Calculated properties

At the LC-ωPBE-D3(BJ)/SMD//B3LYP-D4 with no outer waters level, the aqueous conversion of [CrO3(C2H4O2)] (tetrahedral, singlet, ligand bound by 1 carboxyl O, protonated at carboxyl O) to [CrO2(C2H3O2)(OH)] (tetrahedral, singlet, ligand bound by 1 carboxyl O) (balanced by liquid water; ligand, in any protonation state: acetate) (remark: not checked against measurements) shows a standard Gibbs energy change at 25 °C of 5.4 kJ/mol. According to DFT (r2SCAN), a Zn atom (bonded to 4 O; to 5 O without the defect; 3.16 Å from the defect) at an O vacancy with one H 2.5 Å away (charge -1; as H on metal; the missing O was bonded to 2 In, 1 Ga and 1 Zn; the metals nearest to the vacant site are In at 1.8 Å, In at 1.9 Å, Ga at 2.3 Å, Zn at 2.5 Å and Zn at 3.7 Å) in amorphous In-Ga-Zn oxide (In:Ga:Zn = 1:3:2) (remark: such values missed their lab check; a learned potential made the glass; metals trap two of the electrons, and in HSE06 such forms are almost never as stable as charge +1; the sign means little, as η is near 1) has a quadrupole coupling C_Q of ⁶⁷Zn of -21.5 MHz and a field-gradient asymmetry η of 0.99. According to r2SCAN+rVV10, an N atom (in a molecule with no bond to the surface; bonded to H, N and C) of intact adsorbed benzotriazole on Si(100)-(2×1) with every dimer capped by one OH and one H, the OH groups aligned on one side of the row (surface concentration Γ = 0.85 nm⁻²) (remark: the surface is metastable, as it has a lower form) has a bond length N-H of 1.01 Å, a bond length N-N of 1.34 Å, a bond length N-C of 1.36 Å and a height above the adsorbate-free surface's top heavy atom of 1.9 Å. At the B3LYP-D4/C-PCM level, the aqueous cleavage of the Si-O bond of Si(OH)3-OB(OH)3⁻ (a cluster model of borosilicate glass) by OH⁻ with N(CH3)4⁺ (3 additional explicit water molecules, 1 M preassociated etchant, associative pathway) (remark: this method missed its lab check) shows a Gibbs energy rise at 25 °C (between the two points that set ωB97M-V's barrier) of 79.5 kJ/mol. At the ωB97M-V/SMD//B3LYP-D4 level, the Si–Si cleavage step in silicon wet etching by aqueous HF with H3O⁺ (cluster model SiH2F-SiH3) (1 mol dm⁻³ preassociated etchant, 3 further water molecules treated explicitly, direct adduct-free route, not the lowest-lying one located) (remark: this method missed its lab check) shows a Gibbs energy barrier at 25 °C (largest rise from the reactants or any minimum reached first) of 117.3 kJ/mol. According to rev-vdW-DF2, the elementary step CHOH* + * → COH* + H* on Rh(100) has a C-H distance in the transition state (breaking bond) of 1.40 Å, a magnitude of the transition state's imaginary frequency (rigid slab) of 306 cm-1, a net Bader charge on the adsorbate in the transition state of -0.25 e and a zero-point correction to the forward barrier of -0.15 eV. At the PW6B95-D3(BJ)//ωB97X-D3(BJ) level, the reactant complex of the gas-phase protolysis TiCpCl3 + N2H4 → Ti(NH2NH)Cl3 + CpH (singlet state) (remark: not checked against measurements) shows an enthalpy at 298 K relative to the separated reactants of -50.9 kJ/mol. According to rev-vdW-DF2//r2SCAN+rVV10, S-adsorbed Ru(10-10) (θ = 17.4 S/nm², initially adsorbate-free surface) (A = 0.92 nm² per surface cell) (remark: a rebuilt layer, which a real surface needn't reach; r2SCAN+rVV10 missed its lab check on level shifts; r2SCAN+rVV10's magnetism here may be an artefact) has a work function of 5.29 eV and a change in work function from the unmodified surface of 0.28 eV. According to ωB97M-V//ωB97X-D3(BJ), the vapor-phase conversion of ZrH2F2 and SiH4 into ZrH3F and SiH3F by exchange of ligands (remark: not checked against measurements) has a reaction enthalpy at 298 K of 116.8 kJ/mol, a Gibbs energy of reaction at 100 °C and 1 bar of 114.0 kJ/mol, a Gibbs energy of reaction at 200 °C and 1 bar of 113.2 kJ/mol, a Gibbs energy of reaction at 300 °C and 1 bar of 112.5 kJ/mol and a Gibbs energy of reaction at 400 °C and 1 bar of 111.7 kJ/mol. According to r2SCAN+rVV10, the reaction Ta-O + H2S → Ta-SH + H-O of one molecule with one Ta-O bond in Ta2O5 in non-crystalline form (in the transition-state structure for one 1.84 Å bond of the attacked TaO6 unit, selected for a low-energy TS, the leaving O bridging 2 Ta at an angle of 141°) (remark: a learned potential made the glass; other bonds change too; the attacked bond doesn't fully break; a higher saddle may lie on the way) has an imaginary wavenumber with the rest of the glass held still of 139 cm-1, a distance from the attacked Ta to the leaving O of 2.02 Å, a distance from the attacked Ta to the molecule's S of 3.13 Å, a distance from the molecule's S to the transferred H of 2.23 Å and a distance from the leaving O to the transferred H of 0.99 Å. At the ωB97M-V/C-PCM//B3LYP-D4 level, H3O⁺-assisted scission of the Hf–O bond of Hf(OH)3–OTi(OH)3, a cluster model of doped or mixed HfO2, by HF in aqueous solution (reactants plus 3 explicit H2O, preformed etchant complex conc. 1 M, incoming group attaches to the metal first) (remark: this method missed its lab check; includes the metal's uptake of water; the metal may hold too few waters; forms with a further bridge, which can be much lower, were left out) shows a Gibbs energy of the reactant complex relative to the separated reactants (25 °C) of -134.5 kJ/mol, a Gibbs energy of the first transition state relative to the separated reactants (Hf-F forms, 25 °C) of -102.8 kJ/mol, a Gibbs energy of the first intermediate relative to the separated reactants (with the bond whole and a new group other than water on the metal, 25 °C) of -194.6 kJ/mol, a Gibbs energy of the second intermediate relative to the separated reactants (with the bond whole and a new group other than water on the metal, 25 °C) of -170.2 kJ/mol and a Gibbs energy of the third transition state relative to the separated reactants (Hf-O breaks, 25 °C) of -113.1 kJ/mol. At the HSE06 ΔSCF on r2SCAN+rVV10 geometries level, a C atom (bonded to 3 H and Al; one of 2 alike) of intact adsorbed AlMe2Cl on (0001) surface of β-Si3N4 with OH and NH coverages of 6.0 and 6.0 nm⁻² (surface concentration Γ = 0.67 nm⁻²) (remark: not checked against measurements; the surface is metastable, as it has a lower form; a bond of the surface opens) shows a core-level C 1s binding-energy shift (relative to C bonded to 3 H and Al in gaseous AlMe2Cl) of -1.99 eV. According to r2SCAN+rVV10, Mg-Si co-doped wurtzite GaN with 8.33% Mg and 8.33% Si on the cation sites ((0001) film, +2% biaxial strain, one Ga40Mg4Si4N48 SQS) (remark: this method missed its lab check) has an optical permittivity perpendicular to c of 5.37 and an optical permittivity along c of 5.40. At the hybrid DFT (HSE06) level, Ce_{Be} in wurtzite BeO (each chemical potential set to the energy per atom of the pure element) (remark: a hybrid suits this metal reservoir poorly; not checked against measurements) shows a formation energy with Fermi level in mid gap of 4.78 eV, a most stable charge with Fermi level in mid gap of 1 e, a formation energy with Fermi level at valence band top (charge +2) of -2.81 eV, a formation energy with Fermi level at valence band top (charge +1) of 0.00 eV, a formation energy with Fermi level at valence band top (charge 0) of 7.46 eV and a formation energy with Fermi level at valence band top (charge -1) of 15.68 eV. According to optB86b-vdW on r2SCAN geometries, Hf_{Si} in orthorhombic IrSi in Pnma, #62 (Δμ_i ≤ 0 and vacancy E_f ≥ 0 as the only bounds on the rich limits, no limits from other compounds) (remark: not checked against measurements) has a solution energy (Ir-rich, Hf from bulk Hf) of -0.77 eV and a solution energy (Si-rich, Hf from bulk Hf) of 0.52 eV. At the PBEsol ΔSCF on HSE06 geometries level, an O atom (bonded to 2 Si at 1.68 Å with an angle of 145°; 3.7 Å from the defect's centre; 2.7 Å into the amorphous Si4O5N2 from the other interface) at interstitial H (charge +1; 4.9 Å into the amorphous Si4O5N2 from the interface) in a stack of (001)Si/Si4O5N2 structure (remark: atoms' shifts narrowly missed their lab check; one small model of the interface) shows a core-level O 1s binding-energy shift (relative to the same atom without the defect) of 0.43 eV, an initial-state part of the O 1s shift (relative to the same atom without the defect) of 0.45 eV and a final-state (screening) part of the O 1s shift (relative to the same atom without the defect) of -0.02 eV.